O-deficient site (V_O) with added S close to the a-Al2O3/a-InGaZnO4 interface, 0.6 Å from interface 1 on the amorphous Al2O3 side by DFT-HSE06 (remark: one site in one model; a metastable level; the passivant doesn't stay bonded at the defect; includes a wider rearrangement of the stack; its depth differs with its charge; this method missed its lab check) -> ε(+4/+3) − E_VBM, a-InGaZnO4 2.51 eV
vacant O site near the boundary between non-crystalline SiO2 and non-crystalline InGaZnO4, interface 1, depth 0.8 Å into a-InGaZnO4, CN(Ga) = 1, CN(In) = 1, CN(Si) = 1 by DFT-r2SCAN (remark: one site in one model; one charge is only metastable; a lower structure may be missing; the same calculation in HSE06 missed its lab check) -> ε(+2/+1) − E_VBM, a-InGaZnO4 2.67 eV